reaction AlH2(CH3CH(CH3)O)* → AlH2* + CH3CH(CH3)O* on Al-terminated γ-TiAl(110) by r2SCAN+rVV10//rev-vdW-DF2 (remark: this method puts whole depositions too far uphill; the slab's lower magnetic state isn't used) → reaction energy (each species adsorbed separately) 0.36 eV
hydroxylated β-Ga2O3(010), with 5.8 terminal OH and 5.8 bridging OH per nm², reaction O-H* + Sn(tBu)(NMe2)3 → O-Sn(tBu)(NMe2)2* + HNMe2 (first ligand exchange), 1.37 nm² cell by r2SCAN+rVV10 (remark: not checked against measurements) → adsorption energy before reaction (negative if bound) -1.42 eV, reaction energy (from the separated reactants to the separated products, at the best site found) -1.65 eV
gaseous VCp2⁺, triplet, cation of: bis(cyclopentadienyl)vanadium by B2GP-PLYP-D3(BJ)//ωB97X-D3(BJ) (remark: the singlet is spin-contaminated, so the true gap is probably about twice this) → electronic energy of the singlet relative to the triplet 0.34 eV
gas-phase reaction Hf(CH3)2Cp2 + HOSiH2OSiH2OH → Hf(OSiH2OSiH2OH)(CH3)Cp2 + CH4, path: proton relay through the neighboring OH; second reactant: a molecular model of a pair of neighbouring silanols; surface modeled: silica by transition-state theory with Eckart tunneling on ωB97M-V//ωB97X-D3(BJ) (remark: not checked against measurements; the direct proton transfer may be lower) → log10 of the reaction probability per collision (100 °C, high-pressure limit) -9.2, log10 of the reaction probability per collision (200 °C, high-pressure limit) -9.0, log10 of the reaction probability per collision (300 °C, high-pressure limit) -8.9, log10 of the reaction probability per collision (400 °C, high-pressure limit) -8.8